At the r²SCAN+rVV10 level, Sc2YTe (space group Cmcm, No. 63) shows a mean Bader charge (Y) of 1.06 e, a mean Bader charge (Sc) of 0.50 e and a mean Bader charge (Te) of -2.05 e.
According to r2SCAN, GaPt8Pd2 (space group C2/m, No. 12) has a mean Bader charge (Pd) of 0.12 e, a mean Bader charge (Pt) of -0.16 e and a mean Bader charge (Ga) of 1.05 e.
At the r2SCAN level, InAu6Mn (space group C2/m, No. 12) shows a mean Bader charge (Mn) of 1.09 e, a mean Bader charge (Au) of -0.33 e and a mean Bader charge (In) of 0.92 e.
At the r2SCAN level, IrCdBa2O6 (space group Fm-3m, No. 225) shows a mean Bader charge (Ba) of 1.61 e, a mean Bader charge (Cd) of 1.39 e, a mean Bader charge (Ir) of 2.27 e and a mean Bader charge (O) of -1.15 e.
At the r2SCAN level, SnRb4O4 (space group P-1, No. 2) shows a mean Bader charge (Rb) of 0.83 e, a mean Bader charge (Sn) of 2.23 e and a mean Bader charge (O) of -1.38 e.
At the r2SCAN level, Sn3Pr5 (space group I4/mcm, No. 140) shows a mean Bader charge (Pr) of 1.10 e and a mean Bader charge (Sn) of -1.84 e.
According to r²SCAN+rVV10, In2GaF5 (space group C2/c) has a mean Bader charge (In) of 0.89 e, a mean Bader charge (Ga) of 2.19 e and a mean Bader charge (F) of -0.79 e.
According to r2SCAN, Mo6V2Ta (space group P-1, No. 2) has a mean Bader charge (Ta) of 0.25 e, a mean Bader charge (V) of 0.56 e and a mean Bader charge (Mo) of -0.23 e.